DFT results

Calculations on rutile TiO2 with 1 Al for Ti and 1 interstitial H in 8 formula units (lowest arrangement found, (001) film at 0% biaxial strain, space group P1) with HSE06 on r2SCAN+rVV10 geometries (remark: not checked against measurements) yield a theoretical band gap of 3.72 eV.